DFT results

Task: estimate the r2SCAN result for Zn4Ga2TaSbN8 (space group Pm).
Answer: total magnetic moment per atom 0.00 μ_B/atom

Task: estimate the PBEsol result for cubic CoGe.
Answer: cell volume per atom 11.9 Å3/atom

Q: What does HSE06 give for SnGe₂O₆ (space group No. 136)?
A: The calculated band gap is 3.16 eV.

Task: estimate the r²SCAN+rVV10 result for Cs2Cu2TiSiO6 (space group P2/c).
Answer: volumetric mass density 4.51 g/cm3, energy relative to the most stable decomposition products 131 meV per atom and cohesive energy (E_coh) 5.21 eV/atom

Task: estimate the r2SCAN result for Cu2CdSi3Se8 (space group C2).
Answer: bulk modulus B 39 GPa

Q: What does r²SCAN+rVV10 give for Zn₃₅SnTe₃₆ (space group No. 156)?
A: The total magnetic moment per atom is 0.00 μ_B/atom.

Task: estimate the r2SCAN result for Ba₃SiTe₅ (space group No. 130).
Answer: volumetric mass density 5.24 g/cm3, energy relative to the most stable decomposition products 51 meV per atom and cohesive energy (E_coh) 3.87 eV/atom

Q: What does HSEsol give for Rb₄HfO₂(O₂)₂ (space group No. 18)?
A: The calculated band gap is 4.50 eV.

Task: estimate the r2SCAN result for Ti3O (space group Pmma) (species: O2).
Answer: energy released on O₂ uptake 11.28 eV per molecule and first-step O₂ uptake by mass 5.0 %

Q: What does r²SCAN+U give for Li₂PbW₃O₁₂ (space group No. 13)?
A: The volumetric mass density is 7.72 g/cm3 and the energy relative to the most stable decomposition products is 16 meV per atom.

Task: estimate the r2SCAN result for Fe4SiSb (space group P4/mmm).
Answer: volumetric mass density 5.31 g/cm3, energy relative to the most stable decomposition products 548 meV per atom, cohesive energy (E_coh) 3.91 eV/atom and density of states at the Fermi energy 0.59 per eV per atom

Task: estimate the r²SCAN+rVV10 result for the (112̄0) surface plane of Be₄TeSe₃ (space group No. 160).
Answer: ionization energy 5.61 eV

Task: estimate the r²SCAN+rVV10 result for the (110) surface plane of Ba₃PtO (space group No. 221).
Answer: specific surface energy 0.25 J/m^2

Q: What does r2SCAN give for TaNb₃N₄ (space group No. 174)?
A: The volumetric mass density is 9.37 g/cm3, the energy relative to the most stable decomposition products is -2 meV per atom, the cohesive energy (E_coh) is 7.15 eV/atom and the density of states at the Fermi energy is 0.11 per eV per atom.

Q: What does RPBE give for the (111) surface plane of CaTbTl₂ (space group No. 123)?
A: The RPBE molecular adsorption energy of N₂ is -0.28 eV.

Task: estimate the r2SCAN result for Mn₄ScN₅ (space group No. 87).
Answer: E_f -0.87 eV/atom

Task: estimate the PBEsol result for ScPdSn (space group No. 216).
Answer: total magnetic moment per atom 0.00 μ_B/atom

Q: What does PBEsol give for helium in an interstitial position in Na₂Ti₄O₉ (space group No. 12)?
A: The Eb of one added He atom is -0.61 eV, the relaxation volume Ω_rel of an interstitial helium atom is 4.5 Å³ and the net cell magnetic moment change ΔM for one added He atom is 0.00 μ_B.

Experimentally, TiO2 (Pbca) has a band gap of 3.3 eV (brookite).
Task: estimate the HSE06 result for brookite TiO₂ (space group No. 61).
Answer: calculated band gap 3.87 eV

Q: What does r2SCAN give for Ni₂RuTaRe₂O₁₁F (space group No. 38) (remark: the magnetic order is undecided)?
A: The total magnetic moment per atom is 0.22 μ_B/atom.

Q: What does r2SCAN give for ZrTaN₂ (space group No. 194)?
A: The shear modulus of elasticity is 146 GPa and the E-modulus is 377 GPa.

Q: What does r2SCAN give for Ac₂SiO₅ (space group No. 14)?
A: The self-trapped hole (STH) binding energy is 0.62 eV and the self-trapped hole (STH) level above Ev is 1.55 eV.

Task: estimate the r²SCAN+rVV10 result for the (121) surface of Mg2MnN2 (space group Ibam).
Answer: ionization energy 2.83 eV

Task: estimate the DD-r²SCANH with spin-orbit coupling result for ZnAl₂SiN₄ (space group No. 121).
Answer: calculated band gap 5.40 eV

Q: What does HSE06 give for ilmenite NiTiO₃ (space group No. 148)?
A: The calculated minimum direct energy gap is 4.23 eV.

Task: estimate the r²SCAN+rVV10 result for (AsH₃)(H₂S)₇(As₄S₄)₄ (space group No. 1).
Answer: cell volume per atom 20.9 Å3/atom

Task: estimate the r²SCAN, against HSE06's band edges result for C on N's site in MgGaGeN3 (space group P3m1).
Answer: dopant acceptor level above the VBM 0.52 eV and energy separation between the deepest defect level and the nearest band edge 0.52 eV

Task: estimate the HSE06 result for AuP₅O₁₃ (space group No. 4).
Answer: calculated band gap 3.05 eV

Q: What does r2SCAN give for Sc₂S₃ (space group No. 167)?
A: The cell volume per atom is 21.2 Å3/atom.

Task: estimate the r2SCAN result for CuScTi₂N₄ (space group No. 164).
Answer: volumetric mass density 4.93 g/cm3, energy relative to the most stable decomposition products 51 meV per atom and cohesive energy (E_coh) 6.05 eV/atom

Q: What does r2SCAN give for Sc₄GaS₅ (space group No. 166)?
A: The shear modulus of elasticity is 43 GPa and the E-modulus is 108 GPa.

Task: estimate the r2SCAN result for KMgBi (space group No. 194).
Answer: cell volume per atom 36.6 Å3/atom